First-principles data

We ran HSE06 on r²SCAN geometries on an O atom (of a hydroxyl; neighbours Zn at 1.97 Å (which has 4 O), In at 2.12 Å (4 O), In at 2.49 Å (6 O); H at 0.975 Å; 0.97 Å from the defect) at interstitial H (charge +1; as a hydroxyl; nearest metals Zn at 2.4 Å, In at 2.6 Å, In at 2.9 Å, In at 3.1 Å and Ga at 3.2 Å) in InGaZnO₄ (amorphous, low density, 5.24 g/cm³) (remark: such values missed their lab check; a learned potential made the glass) and found that its ¹⁷O quadrupolar coupling constant C_Q is -6.33 MHz and its EFG asymmetry parameter η is 0.52.